DFT results

Formula  Space group  System  Method  Result  lab value
NbTaO5 (010) surface  P21/m  3.8 Å film  DFT (PBE)  VBM depth below vacuum 6.55 eV  -
La3Si2  P4/mbm  -  DFT (PBE)  unit-cell parameter a 7.935 Å; lattice parameter c 4.447 Å  a = 7.87, c = 4.5 Å
AlBN2 (010) surface  Pmc21  15.1 Å film  DFT (r2SCAN)  electron affinity χ 2.85 eV  -
rock-salt InN (110) surface  -  6.6 Å film  DFT (PBEsol)  average nearest-neighbor distance ⟨d_NN⟩ 2.214 Å; geometric slab thickness excluding atomic radii 4.828 Å; separation of the closest pair of atoms 2.184 Å  -